Calculated properties

| compound | space group | system | method | largest local d moment surviving at long times in the paramagnet [μ_B] | maximum instantaneous local moment of a d shell [μ_B] |
|---|---|---|---|---|---|
| FeCo₉ | P-6m2 | Ni_Co (site 5 of 5), 11.1% Ni-doped | PBEsol+DMFT | 1.792 | 2.389 |